Calculated properties

* ordered In0.875Al0.125As (F-43m): r²SCAN and r²SCAN+rVV10 max. polar LO freq. 327 1/cm
* dicalcium diborate (P2_1/c): r2SCAN static εr 7.6
* Zr3Pd4Bi2Sb2 (I-42m): HSE06 with spin–orbit coupling Seebeck coefficient at zero doping and 300 K with 1/τ(E) ∝ DOS(E) -885 μV/K, Seebeck coefficient at zero doping and 600 K with 1/τ(E) ∝ DOS(E) -421 μV/K, Seebeck coefficient at zero doping and 900 K with 1/τ(E) ∝ DOS(E) -259 μV/K
* silver chromium thiophosphate (P2/c): r²SCAN+rVV10 heat of formation -0.50 eV per atom